{"compound": "beryllium phosphide BeP₂", "space_group": "C2/c, #15", "system": "Al_{P} (site 1 of 5), 1 in 16", "method": "AM05", "net spin moment of the cell [μB]": 0.073, "largest spin moment on one atom [μB]": 0.007}
{"compound": "sodium chromium oxide NaCr₃O₈", "space_group": "C2/m, #12", "system": "P_{O} (site 3 of 3), 1 in 24", "method": "r2SCAN", "net spin moment of the cell [μB]": 10, "largest spin moment on one atom [μB]": 2.412}